Computed values

HF-mediated Si-Si bond rupture of SiH(NH₂)₂-SiH₃ in aqueous solution, a cluster model of SRN (silicon-rich nitride), 3 further explicit waters, etchant at 1 mol/L, associative path by DLPNO-CCSD(T)/CBS//B3LYP-D4 plus ωB97M-V/SMD solvation (remark: this method missed its lab check) => Gibbs energy of the fourth transition state relative to the separated reactants (Si-Si breaks, 25 °C) -13.6 kJ/mol, Gibbs energy of the fourth intermediate relative to the separated reactants (with the bond broken and a new group on the center, 25 °C) -43.5 kJ/mol, Gibbs energy of the fifth transition state relative to the separated reactants (H transfer, 25 °C) -38.1 kJ/mol, Gibbs energy of the product complex relative to the separated reactants (25 °C) -175.7 kJ/mol
Zr–O bond cleavage in the zirconium silicate cluster model ZrF₃–OSi(OH)₃ by HF with H₃O⁺ in aqueous solution, 3 further explicit waters, etchant at 1 mol/L, its parts already together, a path on which the metal first binds the new group by PBE0-D3(BJ)/SMD//B3LYP-D4 (remark: this method missed its lab check; includes the metal's uptake of water; the metal may hold too few waters; forms with a further bridge, which can be much lower, were left out) => Gibbs energy of the fourth transition state relative to the separated reactants (Zr-O breaks, 25 °C) -33.3 kJ/mol, Gibbs energy of the product complex relative to the separated reactants (25 °C) -54.4 kJ/mol
acid (H₃O⁺) hydrolysis of the Ge–O bond of the Ge silicate cluster model GeF₃–OSi(OH)₃ in water, 3 further explicit waters, etchant at 1 mol/L, associative path by LC-ωPBE-D3(BJ)/SMD//B3LYP-D4 (remark: this method missed its lab check) => Gibbs energy of the fourth transition state relative to the separated reactants (Ge-O breaks and 2 H transfers, 25 °C) 29.4 kJ/mol, Gibbs energy of the product complex relative to the separated reactants (25 °C) 0.0 kJ/mol
the aqueous cleavage of the Ge-N bond of GeF3-NH2 (a cluster model of the oxidised surface of a nitride of Ge) by OH⁻, 3 further explicit waters, etchant at 1 mol/L, associative path by ωB97M-V/SMD//B3LYP-D4 (remark: this method missed its lab check) => Gibbs energy of the fourth transition state relative to the separated reactants (Ge-N breaks, 25 °C) -91.5 kJ/mol, Gibbs energy of the product complex relative to the separated reactants (25 °C) -115.5 kJ/mol
Si-O bond-breaking step in wet etching of Zr silicate by aqueous HF (cluster model SiF₃-OZr(OH)₃), 3 further explicit waters, etchant at 1 mol/L, associative path by LC-ωPBE-D3(BJ)/SMD//B3LYP-D4 (remark: this method missed its lab check; in ωB97M-V/SMD it lies below a neighboring minimum, so is no barrier from that side; includes the metal's uptake of water; the metal may hold too few waters; forms with a further bridge, which can be much lower, were left out) => Gibbs energy of the fourth transition state relative to the separated reactants (H transfer, 25 °C) -54.7 kJ/mol
aqueous cleavage of the Hf-N bond of Hf(NH2)3-NHHf(NH2)3 (a cluster model of a nitrogen-rich nitride of Hf) by HF2⁻, 3 further explicit waters, etchant at 1 mol/L, a path on which the metal first binds the new group by r2SCAN-D4/SMD//B3LYP-D4 (remark: this method missed its lab check; includes the metal's uptake of water; the metal may hold too few waters; forms with a further bridge, which can be much lower, were left out) => Gibbs energy of the fourth transition state relative to the separated reactants (H transfer, 25 °C) -406.6 kJ/mol, Gibbs energy of the fourth intermediate relative to the separated reactants (with the bond whole and a new group other than water on the metal, 25 °C) -413.5 kJ/mol, Gibbs energy of the fifth transition state relative to the separated reactants (Hf-N breaks, 25 °C) -385.9 kJ/mol
cleavage of the Si-N bond in Si(NHSiH₃)₂F-NHSiH₃ (Si3N4 cluster model) by aqueous HF in the presence of H₃PO₄, 3 further explicit waters, etchant at 1 mol/L, its parts already together, associative path by ωB97M-V/SMD//B3LYP-D4 (remark: this method missed its lab check; in ωB97M-V/SMD it lies below a neighboring minimum, so is no barrier from that side) => Gibbs energy of the fourth transition state relative to the separated reactants (2 H transfers, 25 °C) -14.9 kJ/mol
hafnium silicate model compound SiF₃-OHf(OH)₃ undergoing neutral Si–O hydrolysis in aqueous medium, 3 further explicit waters, in pure water, associative path by LC-ωPBE-D3(BJ)/SMD//B3LYP-D4 (remark: this method missed its lab check; in ωB97M-V/SMD it lies below a neighboring minimum, so is no barrier from that side; includes the metal's uptake of water; the metal may hold too few waters; forms with a further bridge, which can be much lower, were left out) => Gibbs energy of the fourth transition state relative to the separated reactants (H transfer, 25 °C) -35.0 kJ/mol
the aqueous cleavage of the Si-N bond of Si(NH2)2(OH)-NHSiH3 (a cluster model of silicon nitride) by OH⁻, 6 further explicit waters, etchant at 1 mol/L, associative path by r2SCAN-D4/SMD//B3LYP-D4 (remark: this method missed its lab check) => Gibbs energy of the fourth transition state relative to the separated reactants (H transfer, 25 °C) 14.1 kJ/mol, Gibbs energy of the fourth intermediate relative to the separated reactants (adduct, 25 °C) 10.2 kJ/mol, Gibbs energy of the fifth transition state relative to the separated reactants (Si-N breaks and H transfer, 25 °C) 11.5 kJ/mol, Gibbs energy of the product complex relative to the separated reactants (25 °C) -41.5 kJ/mol
Si–N scission of a water-solvated silicon nitride cluster (Si(NH₂)₂(OH)-NH₂) by H₃PO₄ in combination with the H₃O⁺ cation, 3 further explicit waters, etchant at 1 mol/L, its parts already together, associative path by PBE0-D3(BJ)/SMD//B3LYP-D4 (remark: this method missed its lab check; in ωB97M-V/SMD it lies below a neighboring minimum, so is no barrier from that side) => Gibbs energy of the fourth transition state relative to the separated reactants (H transfer, 25 °C) -131.1 kJ/mol
the aqueous cleavage of the Si-O bond of Si(OSiH3)(OH)2-OSiH3 (a cluster model of SiO2) by water, 4 further explicit waters, in pure water, associative path by ωB97M-V/C-PCM//B3LYP-D4 (remark: this method missed its lab check) => Gibbs energy of the fourth transition state relative to the separated reactants (Si-O breaks, 25 °C) 72.2 kJ/mol, Gibbs energy of the product complex relative to the separated reactants (25 °C) 36.5 kJ/mol
F⁻-induced rupture of the Si–Si bond in the model silicon cluster SiF₃-SiH₃ in water with NH₄⁺ present, 3 further explicit waters, etchant at 1 mol/L, its parts already together, associative path by DLPNO-CCSD(T)/CBS//B3LYP-D4 plus ωB97M-V/SMD solvation (remark: this method missed its lab check; in ωB97M-V/SMD it lies below a neighboring minimum, so is no barrier from that side) => Gibbs energy of the fourth transition state relative to the separated reactants (2 H transfers, 25 °C) 46.0 kJ/mol
Sc–O bond cleavage in Sc(OH)F(H₂O)-OSc(OH)₂(H₂O) (a cluster model of Sc₂O₃) by HF₂⁻ in aqueous solution, 3 further explicit waters, etchant at 1 mol/L, a path on which the metal first binds the new group by r2SCAN-D4/SMD//B3LYP-D4 (remark: this method missed its lab check; includes the metal's uptake of water; the metal may hold too few waters; forms with a further bridge, which can be much lower, were left out) => Gibbs energy of the fourth transition state relative to the separated reactants (Sc-O breaks, 25 °C) -101.3 kJ/mol, Gibbs energy of the product complex relative to the separated reactants (25 °C) -128.0 kJ/mol
the aqueous cleavage of the Si-O bond of Si(OH)3-OSi(OH)3 (a cluster model of SiO2) by HF, 1 further explicit water, etchant at 1 mol/L, associative path by ωB97M-V/SMD//B3LYP-D4 (remark: this method missed its lab check; in ωB97M-V/SMD it lies below a neighboring minimum, so is no barrier from that side) => Gibbs energy of the fourth transition state relative to the separated reactants (Si-O breaks, 25 °C) 31.1 kJ/mol
F⁻-assisted H₂O₂ oxidation of the Si–H bond in SiF₃-H in water, 3 further explicit waters, etchant at 1 mol/L, its parts already together, multistep oxidation by ωB97M-V/SMD//B3LYP-D4 (remark: this method missed its lab check) => Gibbs energy of the fourth transition state relative to the separated reactants (Si-F forms and H transfer, 25 °C) 17.4 kJ/mol, Gibbs energy of the fourth intermediate relative to the separated reactants (adduct, 25 °C) 9.8 kJ/mol, Gibbs energy of the fifth transition state relative to the separated reactants (H-O forms, Si-H breaks and O-O breaks, 25 °C) 38.3 kJ/mol, Gibbs energy of the product complex relative to the separated reactants (25 °C) -486.0 kJ/mol
Si–N scission of a water-solvated silicon nitride cluster (Si(NH₂)₃-NHSi(OH)₃) by HF in combination with the H₃O⁺ cation, 3 further explicit waters, etchant at 1 mol/L, its parts already together, associative path by r2SCAN-D4/SMD//B3LYP-D4 (remark: this method missed its lab check; in ωB97M-V/SMD it lies below a neighboring minimum, so is no barrier from that side) => Gibbs energy of the fourth transition state relative to the separated reactants (2 H transfers, 25 °C) -115.8 kJ/mol, Gibbs energy of the sixth transition state relative to the separated reactants (H transfer, 25 °C) -147.9 kJ/mol
aqueous Si–N bond cleavage in Si(NH₂)F₂-NHSiH₃ (Si3N4 cluster model) by H2O with the assistance of NH₃, 3 further explicit waters, etchant at 1 mol/L, associative path by PBE0-D3(BJ)/SMD//B3LYP-D4 (remark: this method missed its lab check; in ωB97M-V/SMD it lies below a neighboring minimum, so is no barrier from that side) => Gibbs energy of the fourth transition state relative to the separated reactants (H transfer, 25 °C) -2.7 kJ/mol, Gibbs energy of the fifth transition state relative to the separated reactants (H transfer, 25 °C) -7.7 kJ/mol
the aqueous cleavage of the Ge-N bond of GeF3-NH2 (a cluster model of the oxidised surface of a nitride of Ge) by HF2⁻, 3 further explicit waters, etchant at 1 mol/L, associative path by ωB97M-V/C-PCM//B3LYP-D4 (remark: this method missed its lab check) => Gibbs energy of the fourth transition state relative to the separated reactants (Ge-F forms and H transfer, 25 °C) -40.0 kJ/mol, Gibbs energy of the fourth intermediate relative to the separated reactants (adduct, 25 °C) -103.7 kJ/mol, Gibbs energy of the fifth transition state relative to the separated reactants (Ge-N breaks, 25 °C) -41.2 kJ/mol, Gibbs energy of the product complex relative to the separated reactants (25 °C) -126.5 kJ/mol
Si–N scission of a water-solvated silicon nitride cluster (SiF₃-NHSi(NH₂)₃) by HF in combination with the H₃O⁺ cation, 3 further explicit waters, etchant at 1 mol/L, its parts already together, associative path by r2SCAN-D4/SMD//B3LYP-D4 (remark: this method missed its lab check; in ωB97M-V/SMD it lies below a neighboring minimum, so is no barrier from that side) => Gibbs energy of the fourth transition state relative to the separated reactants (H transfer, 25 °C) -93.2 kJ/mol
Si-N cleavage reaction in the SiN_x wet etch by aqueous H₃PO₄ (model cluster Si(NH₂)₂(OH)-NHSiH₃), 1 further explicit water, etchant at 1 mol/L, associative path by ωB97M-V/SMD//B3LYP-D4 (remark: this method missed its lab check; no saddle was found, so a constrained structure stands in for it) => Gibbs energy of the fourth transition state relative to the separated reactants (Si-N breaks, 25 °C) -38.1 kJ/mol
aqueous-phase attack of the H₂PO₄⁻ ion that cleaves the Si–N bond of Si(NH₂)F₂-N(SiH₃)₂ (a cluster representing silicon nitride), 3 further explicit waters, etchant at 1 mol/L, associative path by PBE0-D3(BJ)/SMD//B3LYP-D4 (remark: this method missed its lab check; in ωB97M-V/SMD it lies below a neighboring minimum, so is no barrier from that side) => Gibbs energy of the fourth transition state relative to the separated reactants (H transfer, 25 °C) -34.7 kJ/mol